When Bi grain-boundary diffusion in fcc Cu along the Σ5 (210)[001] symmetric tilt boundary is calculated with RPBE (remark: the same calculation in r2SCAN missed its lab check; may depend on the cell's width), the E_m^[001] (Bi interstitial/interstitialcy) is 1.13 eV and the E_m^[1-20] (Bi interstitial/interstitialcy) is 1.13 eV.